Relaxed structures from a DFT study of interstitial O near the interface of Hf0.5Zr0.5O2/SiO2 on Si(001)

They can include metastable forms and reference structures, such as a clean host or a free molecule. Learned potentials proposed many of the starting structures, and made any amorphous part.

A periodic cell (H4Hf17O131Si122Zr16, charge -2), relaxed in r2SCAN:
290
Lattice="10.8885 0 0 0 10.8885 0 1.0861 -0.355 38.0228" pbc="T T T"
O 2.873 2.733 0.188
O 8.33 8.121 0.238
Si 4.051 3.861 0.284
Si 9.481 9.27 0.257
Si 1.608 1.733 0.422
Si 2.024 7.046 0.367
Si 4.127 9.394 0.427
Si 7.217 6.969 0.498
Si 7.527 1.799 0.565
Si 9.202 3.579 0.608
Si 0.261 8.146 1.538
Si 2.846 0.055 1.622
Si 8.505 0.023 1.714
Si 5.694 2.787 1.655
Si 3.046 5.466 1.723
Si 8.326 5.384 1.803
Si 5.652 8.194 1.751
Si 0.117 2.763 1.863
Si 4.292 1.382 2.981
Si 9.805 6.796 2.999
Si 1.546 9.528 2.999
Si 7.055 9.575 3.049
Si 1.579 4.159 3.074
Si 4.357 6.805 3.134
Si 9.798 1.295 3.201
Si 6.944 4.104 3.165
Si 5.647 0.026 4.388
Si 2.945 2.739 4.382
Si 8.363 2.705 4.447
Si 0.231 5.489 4.445
Si 2.927 8.189 4.392
Si 8.421 8.166 4.372
Si 5.66 5.467 4.54
Si 0.273 10.833 4.497
Si 1.621 1.37 5.793
Si 6.996 1.362 5.79
Si 4.266 4.081 5.81
Si 9.748 4.09 5.781
Si 1.583 6.844 5.79
Si 7.073 6.835 5.81
Si 4.3 9.541 5.769
Si 9.751 9.496 5.803
Si 8.376 -0.005 7.122
Si 0.226 2.724 7.139
Si 5.649 2.726 7.147
Si 2.924 5.471 7.144
Si 5.675 8.188 7.145
Si 2.964 0.014 7.167
Si 8.406 5.446 7.17
Si 0.22 8.156 7.173
Si 4.327 1.373 8.534
Si 9.729 1.357 8.489
Si 1.573 4.111 8.498
Si 7.011 4.078 8.508
Si 4.307 6.808 8.506
Si 9.758 6.802 8.546
Si 1.583 9.526 8.511
Si 7.04 9.545 8.511
Si 11.069 -0.025 9.846
Si 2.963 2.778 9.844
Si 5.704 0.017 9.882
Si 8.354 2.699 9.865
Si 5.66 5.44 9.875
Si 11.108 5.433 9.896
Si 2.963 8.179 9.874
Si 8.38 8.174 9.883
Si 1.574 1.378 11.091
Si 9.691 4.074 11.209
Si 1.594 6.813 11.229
Si 7.004 6.815 11.23
Si 4.366 9.534 11.223
Si 7.033 1.349 11.306
Si 4.324 4.094 11.283
Si 9.713 9.529 11.28
Si 2.982 0.093 12.429
Si 11.063 2.643 12.452
Si 2.972 5.502 12.615
Si 8.351 5.46 12.583
Si 11.116 8.163 12.591
Si 8.335 -0.053 12.717
Si 5.678 2.718 12.676
Si 5.696 8.169 12.651
Si 1.528 4.038 13.722
Si 1.68 9.597 13.748
Si 4.282 1.317 13.982
Si 9.79 1.306 13.95
Si 7.015 4.123 14.025
Si 9.743 6.804 13.951
Si 4.271 6.893 14.058
Si 7.012 9.464 14.186
Si 2.605 2.529 15.108
Si 10.945 5.173 15.107
Si 0.565 0.151 15.187
Si 8.716 2.965 15.184
Si 3.286 8.74 15.216
Si 5.097 10.382 15.267
Si 5.845 5.734 15.354
Si 8.254 7.815 15.495
O 1.564 1.372 15.601
O 9.839 4.071 15.657
O 7.055 6.746 15.775
H 0.838 5.783 16.203
O 2.939 3.39 16.432
O 8.104 2.209 16.475
O 11.231 10.197 16.57
H 5.372 -0.092 16.671
O 5.101 5.363 16.743
O 2.481 8.558 16.65
O 8.95 8.043 16.954
Si 1.315 9.296 17.545
O 6.437 3.524 17.941
Si 7.824 2.684 18.013
Si 2.525 3.371 18.013
O 10.036 5.865 18.054
O 1.022 3.97 18.212
Si 5.28 4.626 18.182
Si 9.802 7.455 18.238
O 11.249 8.191 18.222
O 2.626 1.847 18.499
O 9.189 3.431 18.47
O 2.078 10.187 18.644
O 3.789 4.174 18.658
O 7.454 1.384 18.844
Si 10.434 4.454 18.802
O 5.873 5.587 19.326
Si 2.069 0.699 19.49
O 9.003 7.739 19.62
O 11.401 1.073 19.76
O 6.593 10.044 19.917
Si 7.48 0.502 20.2
O 9.065 0.141 20.392
O 10.543 4.647 20.368
O 2.931 0.617 20.83
Si 6.312 5.208 20.863
Si 10.36 0.896 20.973
O 7.735 4.502 21.046
Si 9.207 7.949 21.234
Hf 5.983 8.794 21.306
O 6.99 1.299 21.492
O 5.222 4.15 21.462
O 6.319 6.674 21.55
O 10.406 8.887 21.568
O 10.021 2.292 21.747
O 3.264 5.79 21.71
O 4.124 8.266 21.886
Zr 9.487 4.294 22.037
O 7.862 8.564 21.999
O 9.272 6.547 22.073
O 2.772 3.198 22.172
O 11.077 0.226 22.266
Si 3.848 4.382 22.252
O 1.538 7.66 22.25
Si 3.026 7.21 22.431
O 5.6 10.208 22.628
Hf 3.047 1.093 22.774
O 11.177 4.767 23.211
Zr 0.699 9.265 23.158
O 2.62 9.988 23.224
Hf 6.858 0.847 23.449
Zr 7.586 6.795 23.419
O 4.795 1.88 23.562
O 1.463 1.824 23.671
O 8.471 2.72 23.652
O 8.638 0.174 23.756
Hf 10.218 1.437 23.84
O 6.415 5.116 23.81
O 3.807 4.589 23.904
O 8.797 5.156 24.056
O 3.366 7.218 24.095
Hf 1.754 3.786 24.182
O 5.865 7.695 24.155
Zr 4.439 9.289 24.17
Zr 10.475 6.118 24.766
O 11.528 7.893 24.767
O 10.971 10.655 24.84
O 8.78 7.626 24.851
Hf 5.005 5.966 25.009
O 6.065 10.283 25.03
O 3.563 0.337 25.129
Zr 7.506 3.812 25.056
O 10.954 3.025 25.294
O 6.746 1.8 25.4
O 1.4 5.487 25.496
Zr 4.579 2.222 25.585
O 2.707 2.984 25.886
O 5.547 4.066 25.99
Hf 2.171 7.35 26.091
O 3.722 8.783 26.102
O 6.764 6.284 26.331
O 3.779 6.076 26.589
O 8.729 9.783 26.565
Zr 6.963 -0.154 26.715
O 9.798 6.044 26.653
Hf 8.346 7.653 26.83
Hf 10.632 10.48 26.79
O 7.984 3.787 27.023
O 1.325 9.14 26.993
Zr 3.104 10.533 26.975
O 1.518 0.825 27.1
O 9.946 1.481 27.129
Hf 0.93 2.748 27.124
O 4.795 0.981 27.327
O 6.608 8.887 27.617
Zr 6.518 4.979 27.953
O 1.849 6.842 28.116
O 9.982 7.943 28.128
O 7.297 1.191 28.23
O 10.419 3.953 28.26
Hf 8.899 2.553 28.442
O 2.255 3.762 28.375
Zr 3.371 5.478 28.549
O 4.906 3.758 28.577
O 8.048 6.199 28.635
Hf 9.985 5.896 28.791
O 5.207 6.494 28.912
O 2.823 9.661 28.996
O 10.64 10.346 28.96
Zr 0.848 8.542 29.064
Zr 5.605 1.92 29.202
Hf 5.806 8.403 29.417
O 0.863 1.917 29.531
O 7.293 3.487 29.494
O 5.415 10.509 29.706
O 3.72 1.509 29.926
O 11.064 6.952 30.235
Hf 2.355 2.971 30.258
O 9.21 1.869 30.367
O 2.88 5.123 30.46
O 7.392 8.238 30.459
Hf 3.627 10.379 30.601
Zr 10.874 0.497 30.667
O 9.559 4.653 30.841
O 4.487 8.514 31.016
O 0.928 9.374 31.011
O 5.852 2.487 31.332
Zr 7.922 3.235 31.464
O 2.005 0.856 31.708
O 1.075 3.691 31.768
Si 7.713 8.44 32.02
O 3.522 3.379 32.148
Si 10.593 4.503 32.054
O 7.101 4.958 32.176
Hf 11.164 7.863 32.2
O 2.412 7.228 32.346
O 9.174 7.894 32.318
O 9.885 0.13 32.426
O 7.454 9.987 32.409
Zr 2.525 5.186 32.534
Si 4.848 2.604 32.598
O 11.227 5.821 32.736
O 7.798 1.738 32.794
O 3.249 9.845 32.832
O 6.527 7.619 32.869
Si 8.404 0.269 33.031
O 4.287 1.141 33.049
Hf 4.086 7.968 33.01
Si 2.78 0.481 33.093
O 4.757 5.961 33.058
O 9.8 3.592 33.189
Si 6.402 5.967 33.182
O 5.445 3.339 33.943
O 11.228 8.712 34.027
O 1.949 0.789 34.42
O 2.446 5.215 34.526
O 7.209 5.852 34.611
O 8.251 0.061 34.664
Si 10.005 3.444 34.825
O 3.446 7.641 34.918
O 11.527 2.893 35.207
O 8.825 2.511 35.394
O 9.655 4.91 35.413
O 9.289 7.468 35.37
Si 10.789 8.141 35.445
Si 1.974 1.964 35.534
O 3.5 2.56 35.466
Si 5.124 2.821 35.456
Si 2.476 6.481 35.519
O 6.212 1.603 35.646
Si 8.508 6.064 35.562
Si 7.821 1.256 35.65
O 11.861 7.005 35.875
O 5.449 3.827 36.716
O 10.818 9.238 36.697
O 1.884 1.27 37.011
O 2.91 5.898 36.995
O 7.88 6.004 37.074
O 8.154 0.785 37.164
H 5.865 9.611 37.244
H 10.795 3.665 37.319
O 4.127 7.906 37.991

A periodic cell (H4Hf17O131Si122Zr16), relaxed in r2SCAN:
290
Lattice="10.8885 0 0 0 10.8885 0 1.0861 -0.355 38.0228" pbc="T T T"
O 2.857 2.736 0.144
O 8.321 8.119 0.198
Si 4.034 3.864 0.289
Si 9.464 9.275 0.265
Si 1.595 1.739 0.421
Si 2.01 7.057 0.38
Si 4.11 9.396 0.42
Si 7.206 6.976 0.499
Si 7.512 1.806 0.575
Si 9.186 3.585 0.605
Si 0.247 8.155 1.543
Si 2.832 0.059 1.616
Si 8.489 0.027 1.717
Si 5.677 2.791 1.657
Si 3.033 5.471 1.725
Si 5.638 8.202 1.745
Si 8.315 5.391 1.8
Si 0.106 2.772 1.856
Si 4.276 1.385 2.979
Si 9.791 6.801 3
Si 1.535 9.538 3.001
Si 7.039 9.579 3.049
Si 1.565 4.165 3.074
Si 4.348 6.811 3.132
Si 9.789 1.301 3.197
Si 6.932 4.111 3.163
Si 5.634 0.033 4.387
Si 2.933 2.745 4.38
Si 8.354 2.712 4.445
Si 0.219 5.497 4.444
Si 2.917 8.196 4.39
Si 8.409 8.173 4.372
Si 5.651 5.474 4.539
Si 0.262 10.843 4.497
Si 1.612 1.378 5.793
Si 6.986 1.368 5.787
Si 4.256 4.087 5.807
Si 9.739 4.097 5.78
Si 7.064 6.843 5.81
Si 1.574 6.851 5.788
Si 4.29 9.549 5.768
Si 9.74 9.504 5.8
Si 8.366 0.002 7.12
Si 0.219 2.734 7.138
Si 5.641 2.735 7.145
Si 2.915 5.477 7.141
Si 5.667 8.197 7.144
Si 2.957 0.024 7.166
Si 8.398 5.455 7.169
Si 0.21 8.165 7.17
Si 4.319 1.385 8.532
Si 9.722 1.365 8.482
Si 1.566 4.12 8.501
Si 7.005 4.088 8.505
Si 4.3 6.814 8.499
Si 9.75 6.812 8.546
Si 1.575 9.534 8.506
Si 7.032 9.552 8.513
Si 11.062 -0.016 9.838
Si 2.959 2.788 9.848
Si 5.698 0.031 9.88
Si 8.353 2.711 9.859
Si 5.653 5.45 9.869
Si 11.102 5.446 9.896
Si 2.956 8.185 9.864
Si 8.373 8.182 9.887
Si 1.566 1.384 11.087
Si 9.689 4.084 11.209
Si 1.591 6.826 11.228
Si 6.994 6.82 11.232
Si 4.356 9.54 11.208
Si 7.033 1.365 11.299
Si 4.323 4.109 11.283
Si 9.711 9.543 11.278
Si 2.97 0.088 12.418
Si 11.066 2.657 12.452
Si 2.971 5.519 12.615
Si 8.341 5.461 12.586
Si 5.684 8.185 12.64
Si 11.116 8.179 12.59
Si 8.336 -0.033 12.71
Si 5.683 2.733 12.673
Si 1.538 4.044 13.725
Si 1.672 9.611 13.767
Si 4.286 1.313 13.947
Si 9.739 6.814 13.936
Si 9.79 1.326 13.953
Si 7.014 4.127 14.049
Si 4.259 6.922 14.058
Si 7.005 9.486 14.164
Si 2.634 2.522 15.084
Si 10.948 5.188 15.085
Si 0.567 0.188 15.193
Si 8.733 2.978 15.207
Si 3.285 8.771 15.237
Si 5.849 5.774 15.334
Si 5.099 10.401 15.258
Si 8.246 7.847 15.457
O 1.574 1.4 15.628
O 9.855 4.09 15.694
O 7.065 6.77 15.782
H 0.856 5.818 16.161
O 3.069 3.332 16.425
O 8.175 2.214 16.54
O 11.225 10.259 16.601
H 5.377 -0.055 16.658
O 5.097 5.441 16.744
O 2.497 8.637 16.702
O 8.937 8.108 16.932
Si 1.305 9.357 17.563
O 6.51 3.634 17.913
Si 7.866 2.759 18.032
Si 2.604 3.377 17.975
O 10.048 5.918 17.974
O 1.082 3.977 18.1
Si 5.309 4.691 18.152
Si 9.794 7.508 18.181
O 11.231 8.249 18.245
O 9.246 3.482 18.528
O 2.693 1.891 18.584
O 3.835 4.208 18.658
Si 10.518 4.512 18.653
O 2.015 10.241 18.72
O 7.421 1.555 18.986
O 5.894 5.631 19.334
Si 2.097 0.749 19.545
O 8.973 7.728 19.592
O 0.583 1.237 19.89
O 6.646 10.11 19.955
Si 7.528 0.57 20.247
O 10.737 4.792 20.226
O 9.124 0.257 20.389
Si 6.373 5.25 20.838
O 2.944 0.602 20.909
Si 10.388 1.001 21.038
O 7.832 4.601 21.049
Si 9.217 8.022 21.173
Hf 6.02 8.855 21.316
O 10.447 8.956 21.421
O 5.323 4.172 21.491
O 6.382 6.723 21.54
O 7.107 1.22 21.652
O 3.322 5.764 21.696
O 10.041 2.416 21.844
Zr 9.7 4.503 21.822
O 4.172 8.27 21.919
O 7.904 8.64 22.015
O 9.36 6.649 22.081
O 1.593 7.653 22.113
O 2.876 3.16 22.221
Si 3.93 4.371 22.253
O 10.993 0.273 22.358
Si 3.068 7.189 22.392
O 5.458 10.3 22.606
Hf 3.127 1.069 22.829
Zr 0.713 9.187 23.034
O 11.274 4.767 23.186
O 2.57 9.974 23.278
Zr 7.614 6.74 23.384
Hf 6.641 0.919 23.56
O 4.918 1.95 23.608
O 1.543 1.827 23.745
O 8.319 2.328 23.849
O 6.455 5.107 23.831
Hf 10.329 1.667 23.873
O 3.85 4.609 23.909
O 8.848 5.011 23.972
O 3.363 7.215 24.066
O 5.893 7.682 24.124
Zr 4.45 9.242 24.146
Hf 1.851 3.827 24.215
O 9.271 0.07 24.486
O 11.517 7.84 24.655
Zr 10.447 6.057 24.79
O 10.67 10.538 24.795
O 8.76 7.537 24.868
O 6.226 10.221 24.939
Hf 5.038 5.978 25.023
O 3.677 0.356 25.079
Zr 7.504 3.745 25.063
O 10.956 3.085 25.307
O 1.41 5.483 25.502
O 6.643 1.727 25.57
Zr 4.574 2.228 25.761
O 2.705 2.997 25.937
O 5.568 4.068 25.966
Hf 2.154 7.34 26.054
O 3.69 8.791 26.06
O 6.737 6.273 26.358
O 3.773 6.082 26.563
O 9.805 6.018 26.674
O 8.64 9.709 26.72
Zr 6.845 -0.226 26.801
O 1.433 0.785 26.91
Hf 8.319 7.587 26.871
O 1.242 9.13 26.926
Zr 3.022 10.494 26.946
O 7.989 3.771 27.003
Hf 10.505 10.457 26.968
O 9.928 1.482 27.155
Hf 0.909 2.731 27.189
O 4.73 0.881 27.376
O 6.462 8.822 27.609
Zr 6.501 4.936 27.964
O 1.893 6.877 28.097
O 9.981 7.909 28.162
O 7.285 1.15 28.261
O 10.398 3.934 28.276
O 2.236 3.759 28.376
Hf 8.867 2.539 28.479
O 4.901 3.656 28.491
Zr 3.356 5.468 28.546
O 8.031 6.184 28.627
Hf 9.965 5.864 28.855
O 5.205 6.414 28.921
O 2.778 9.707 28.935
O 10.609 10.328 28.983
Zr 0.852 8.492 29.076
Zr 5.604 1.879 29.279
O 0.9 1.865 29.444
O 7.282 3.479 29.501
Hf 5.753 8.351 29.451
O 5.397 10.489 29.739
O 3.711 1.502 29.951
O 11.111 6.911 30.228
Hf 2.342 2.966 30.272
O 9.251 1.891 30.375
O 2.898 5.099 30.442
O 7.367 8.223 30.44
Hf 3.587 10.365 30.595
Zr 10.887 0.507 30.709
O 9.54 4.69 30.818
O 4.395 8.477 30.969
O 0.931 9.365 30.993
O 5.831 2.51 31.338
Zr 7.91 3.252 31.508
O 1.967 0.871 31.701
O 1.037 3.692 31.725
Si 10.569 4.516 32.043
Si 7.708 8.424 32.005
O 3.488 3.369 32.15
O 7.075 4.967 32.163
Hf 11.167 7.867 32.238
O 2.393 7.219 32.348
O 9.174 7.869 32.263
O 9.879 0.131 32.419
O 7.467 9.972 32.382
Si 4.822 2.607 32.614
Zr 2.51 5.183 32.558
O 7.78 1.716 32.75
O 11.215 5.819 32.733
O 6.506 7.619 32.844
O 3.218 9.848 32.786
Si 8.391 0.256 33.036
O 4.27 1.126 33.011
O 4.733 5.966 33.044
Hf 4.06 7.966 33.036
Si 2.759 0.483 33.092
O 9.754 3.6 33.15
Si 6.38 5.969 33.188
O 5.428 3.341 33.939
O 11.194 8.731 34.022
O 1.927 0.782 34.409
O 2.438 5.222 34.52
O 7.187 5.859 34.6
O 8.223 0.062 34.654
Si 9.977 3.445 34.811
O 3.414 7.642 34.9
O 11.504 2.891 35.15
O 8.787 2.51 35.34
O 9.261 7.476 35.331
O 3.475 2.563 35.42
O 9.631 4.918 35.368
Si 1.951 1.965 35.531
Si 5.102 2.822 35.468
Si 2.447 6.483 35.536
Si 10.754 8.154 35.454
O 6.187 1.595 35.62
Si 8.487 6.072 35.564
Si 7.796 1.255 35.657
O 11.825 7 35.828
O 5.432 3.833 36.707
O 10.805 9.243 36.69
O 1.862 1.281 36.998
O 2.879 5.91 36.996
O 7.869 6.005 37.065
O 8.148 0.8 37.157
H 5.846 9.611 37.232
H 10.758 3.651 37.298
O 4.114 7.906 37.967

A periodic cell (H4Hf17O131Si122Zr16), relaxed in r2SCAN:
290
Lattice="10.8885 0 0 0 10.8885 0 1.0861 -0.355 38.0228" pbc="T T T"
O 2.863 2.737 0.15
O 8.33 8.122 0.205
Si 4.041 3.864 0.299
Si 9.472 9.279 0.271
Si 1.602 1.738 0.421
Si 2.019 7.059 0.386
Si 4.118 9.399 0.425
Si 7.215 6.978 0.504
Si 7.519 1.805 0.571
Si 9.192 3.584 0.606
Si 0.253 8.156 1.548
Si 2.838 0.06 1.619
Si 8.493 0.029 1.72
Si 5.684 2.788 1.659
Si 3.038 5.471 1.731
Si 5.645 8.202 1.748
Si 8.321 5.39 1.802
Si 0.111 2.771 1.856
Si 4.282 1.385 2.982
Si 9.796 6.801 3.003
Si 1.541 9.538 3.004
Si 1.569 4.164 3.076
Si 4.354 6.812 3.136
Si 7.045 9.58 3.052
Si 9.793 1.302 3.199
Si 6.938 4.109 3.164
Si 5.638 0.032 4.39
Si 2.937 2.744 4.382
Si 8.358 2.711 4.447
Si 0.223 5.495 4.447
Si 2.922 8.195 4.393
Si 8.414 8.172 4.374
Si 5.656 5.473 4.54
Si 0.266 10.842 4.498
Si 1.615 1.377 5.795
Si 6.99 1.368 5.789
Si 4.26 4.087 5.808
Si 9.742 4.096 5.783
Si 7.067 6.842 5.811
Si 1.577 6.85 5.789
Si 4.294 9.548 5.771
Si 9.744 9.503 5.801
Si 8.369 0 7.121
Si 0.222 2.732 7.139
Si 5.644 2.734 7.145
Si 2.918 5.475 7.142
Si 5.67 8.194 7.145
Si 2.959 0.022 7.167
Si 8.4 5.454 7.171
Si 0.213 8.163 7.17
Si 4.321 1.383 8.532
Si 9.724 1.363 8.484
Si 1.569 4.118 8.501
Si 7.006 4.086 8.506
Si 4.301 6.812 8.5
Si 9.751 6.811 8.546
Si 1.577 9.532 8.507
Si 7.035 9.55 8.513
Si 11.062 -0.019 9.839
Si 2.961 2.786 9.847
Si 5.699 0.028 9.877
Si 8.353 2.709 9.86
Si 5.654 5.448 9.871
Si 11.103 5.444 9.894
Si 2.956 8.181 9.865
Si 8.374 8.179 9.888
Si 1.567 1.382 11.085
Si 9.689 4.085 11.207
Si 1.589 6.821 11.228
Si 6.995 6.817 11.234
Si 4.358 9.538 11.205
Si 7.032 1.361 11.297
Si 4.323 4.106 11.284
Si 9.711 9.538 11.279
Si 2.97 0.085 12.413
Si 11.064 2.655 12.446
Si 2.968 5.514 12.616
Si 8.343 5.459 12.589
Si 5.684 8.184 12.639
Si 11.113 8.172 12.592
Si 8.333 -0.038 12.709
Si 5.683 2.729 12.671
Si 1.533 4.04 13.725
Si 1.672 9.606 13.76
Si 4.285 1.309 13.943
Si 9.788 1.324 13.944
Si 9.735 6.813 13.947
Si 7.017 4.119 14.047
Si 4.257 6.921 14.054
Si 7.003 9.483 14.167
Si 2.628 2.512 15.076
Si 10.942 5.181 15.088
Si 0.561 0.181 15.179
Si 8.732 2.965 15.209
Si 3.282 8.771 15.236
Si 5.848 5.768 15.321
Si 5.096 10.399 15.257
Si 8.238 7.846 15.47
O 1.571 1.388 15.624
O 9.85 4.081 15.699
O 7.058 6.764 15.785
H 0.849 5.812 16.164
O 3.064 3.321 16.416
O 8.179 2.187 16.538
O 11.202 10.245 16.581
H 5.372 -0.054 16.657
O 5.088 5.417 16.721
O 2.49 8.643 16.701
O 8.91 8.114 16.953
Si 1.286 9.356 17.55
O 6.468 3.572 17.884
Si 7.846 2.732 18.026
Si 2.581 3.379 17.96
O 10.018 5.92 17.971
O 1.055 3.975 18.06
Si 5.294 4.658 18.123
Si 9.781 7.511 18.194
O 11.224 8.242 18.237
O 9.212 3.487 18.52
O 2.658 1.899 18.581
O 3.812 4.211 18.644
Si 10.495 4.507 18.63
O 1.972 10.254 18.708
O 7.422 1.54 19.004
O 5.92 5.591 19.29
Si 2.061 0.756 19.539
O 8.995 7.741 19.623
O 11.444 1.255 19.91
O 6.632 10.1 19.985
O 10.742 4.774 20.198
Si 7.509 0.564 20.277
O 9.104 0.256 20.437
Si 6.362 5.216 20.803
O 2.931 0.587 20.885
Si 10.365 1.024 21.066
O 7.818 4.587 21.079
Si 9.197 8.01 21.216
Hf 5.986 8.818 21.315
O 5.286 4.164 21.446
O 6.337 6.687 21.508
O 10.383 8.97 21.549
O 7.073 1.217 21.679
O 3.26 5.76 21.691
Zr 9.728 4.48 21.808
O 10.011 2.419 21.888
O 4.136 8.243 21.926
O 7.854 8.594 22.032
O 9.34 6.612 22.083
O 2.855 3.145 22.174
Si 3.894 4.365 22.211
O 1.54 7.68 22.175
O 10.999 0.287 22.368
Si 3.01 7.182 22.404
O 5.41 10.273 22.6
Hf 3.138 1.046 22.797
O 11.31 4.811 23.143
Zr 0.675 9.227 23.137
Zr 7.573 6.618 23.332
O 2.565 9.971 23.289
Hf 6.581 0.849 23.574
O 4.89 1.939 23.598
O 1.586 1.832 23.748
O 3.846 4.585 23.875
O 8.858 4.847 23.935
O 6.452 5.002 23.857
Hf 10.427 1.571 23.967
O 8.404 1.964 24.038
O 3.328 7.188 24.076
O 5.87 7.603 24.089
Zr 4.429 9.194 24.149
Hf 1.846 3.837 24.189
O 11.454 7.828 24.702
O 10.643 -0.206 24.806
Zr 10.425 6.004 24.759
O 8.713 7.397 24.808
O 6.189 10.174 24.939
Hf 5.019 5.923 25.024
O 3.66 0.344 25.093
Zr 7.503 3.613 25.068
O 10.986 3.116 25.274
O 1.394 5.476 25.49
O 6.564 1.687 25.572
Zr 4.514 2.214 25.748
O 2.689 3.032 25.939
O 5.562 4.02 25.985
Hf 2.126 7.323 26.052
O 3.68 8.766 26.059
O 8.637 9.515 26.234
O 6.688 6.243 26.36
O 3.755 6.058 26.56
O 9.797 5.988 26.66
Hf 8.291 7.467 26.827
Zr 6.65 -0.198 26.873
O 1.447 0.819 26.942
O 1.244 9.139 26.914
Zr 2.989 10.465 26.945
Hf 10.542 10.516 26.861
O 7.991 3.772 26.965
O 9.969 1.564 27.118
Hf 0.908 2.776 27.194
O 4.715 0.847 27.373
O 8.572 10.244 27.529
O 6.462 8.78 27.583
Zr 6.478 4.916 27.97
O 1.857 6.874 28.088
O 9.944 7.922 28.135
O 7.189 1.293 28.225
O 10.388 3.961 28.281
O 2.24 3.785 28.387
Hf 8.865 2.542 28.468
O 4.877 3.674 28.535
Zr 3.338 5.499 28.561
O 8.02 6.163 28.609
Hf 9.963 5.885 28.865
O 5.206 6.408 28.918
O 2.797 9.677 28.927
O 10.736 10.378 28.957
Zr 11.709 8.526 29.059
Zr 5.596 1.931 29.324
Hf 5.783 8.337 29.445
O 0.895 1.919 29.462
O 7.3 3.536 29.506
O 5.415 10.473 29.693
O 3.708 1.494 29.953
O 11.087 6.944 30.23
Hf 2.354 2.982 30.283
O 9.237 1.885 30.351
O 7.389 8.209 30.447
O 2.891 5.121 30.455
Hf 3.604 10.349 30.577
Zr 10.912 0.515 30.691
O 9.563 4.7 30.827
O 4.426 8.476 30.968
O 0.95 9.373 30.997
O 5.849 2.535 31.355
Zr 7.938 3.274 31.509
O 1.984 0.88 31.698
O 1.058 3.703 31.748
Si 7.72 8.435 32.011
Si 10.59 4.531 32.054
O 3.509 3.388 32.153
O 7.093 4.981 32.17
Hf 11.179 7.888 32.24
O 9.185 7.889 32.286
O 9.887 0.13 32.399
O 2.41 7.237 32.356
O 7.468 9.988 32.37
Si 4.837 2.627 32.631
Zr 2.527 5.2 32.569
O 7.803 1.732 32.743
O 11.233 5.838 32.736
O 3.249 9.862 32.774
O 6.519 7.633 32.856
Si 8.404 0.266 33.022
O 4.288 1.147 33.023
O 4.749 5.976 33.049
Hf 4.079 7.978 33.041
Si 2.78 0.495 33.084
O 9.769 3.614 33.155
Si 6.395 5.981 33.195
O 5.443 3.361 33.955
O 11.211 8.745 34.029
O 1.948 0.788 34.404
O 2.451 5.233 34.53
O 8.236 0.071 34.642
O 7.203 5.868 34.606
Si 9.992 3.451 34.816
O 3.434 7.652 34.907
O 11.518 2.894 35.153
O 8.801 2.515 35.341
O 9.279 7.482 35.339
O 3.489 2.569 35.427
O 9.648 4.924 35.376
Si 1.966 1.966 35.529
Si 5.116 2.83 35.478
Si 2.463 6.495 35.544
Si 10.77 8.165 35.459
O 6.201 1.602 35.621
Si 8.504 6.078 35.569
Si 7.81 1.259 35.652
O 11.844 7.016 35.837
O 5.445 3.836 36.719
O 10.814 9.252 36.698
O 1.874 1.279 36.996
O 2.893 5.915 37.001
O 7.882 6.009 37.069
O 8.161 0.799 37.151
H 5.854 9.614 37.237
H 10.765 3.652 37.3
O 4.12 7.909 37.974
